Formula & Case & Theory & Remark & XPS chemical shift of Al 2p3/2 from the substrate component [eV] \\
\hline
clean AlN(10-10) slab & surface Al atom (bonded to 3 N, and to C of the adsorbate; 0.1 Å above the adsorbate-free surface's top heavy atom) beside reacted AlMe2(OiPr) (split into C4H10AlO (on Al and N) and CH3 (on Al)), coverage = 0.59/nm2 & HSE06 ΔSCF on r2SCAN+rVV10 geometries & its lab check passed, but had no case like this; other products may be lower & -0.05 \\